Computed values

| Formula | Space group | Functional | Surface energy [J/m2] |
|---|---|---|---|
| BeGeTi(10-11) surface | P63/mmc, no. 194 | r2SCAN | 1.83 |